Calculated properties

tetragonal NaSr$_2$SiBr (space group P4mm)
functional: PBEsol
volume: 42.3 Å³ per atom